At the GGA-PBEsol level, CaPb2SnTe4 (space group P4/mmm) (+2.4% biaxial strain in the (001) plane) shows an E_strain of 13.55 meV/atom and a mean in-plane stress (negative in compression) of 2.598 GPa.